Simulation summary

Mo(110)-(2×1) with 0.5 ML of O in threefold hollow sites, N atom (bonded to 3 C, and to Mo of the surface) of intact adsorbed NMe3, surface coverage 0.89 nm⁻² by RPBE ΔSCF on r2SCAN+rVV10 geometries (remark: its lab check passed, but had no case like this) → N 1s core-level binding energy relative to E_F (calibrated against one experimental peak) 399.72 eV
InGaZnO4 with an amorphous structure, O atom (bonded to 1 In and 2 Zn at 1.93 to 2.12 Å), quenched sample no. 3, free of defects by LAK on r2SCAN geometries (remark: such values missed their lab check; a learned potential made the glass) → ¹⁷O C_Q 4.05 MHz